First-principles data

LiTl7S8O24F8 (Cm, No. 8) by HSE → theoretical E_g (with SOC) 5.78 eV, density ρ 4.38 g/cm³, ΔE vs. competing phases 12 meV/atom
Sr20Au7GaO32 (I-42m) by r²SCANh → theoretical E_g (with SOC) 2.75 eV, density ρ 6.90 g/cm³, ΔE vs. competing phases 21 meV/atom